| Compound | Space group | Theory | Formation enthalpy [eV per atom] |
|---|---|---|---|
| Ba3Bi4O12 | Im-3m | r²SCAN | -1.74 |